Compound  Space group  Case  Theory  Energy relative to the unstrained cell [meV/atom]  Uniaxial stress, positive in tension [GPa]
BrCl5Cs2Ge  I4mm  +1.5% uniaxial strain along [001]  DFT-r2SCAN  0.163  0.179
Al4GeSnTe2  I-4  -2.4% uniaxial strain along [110]  DFT-PBEsol  3.858  -1.808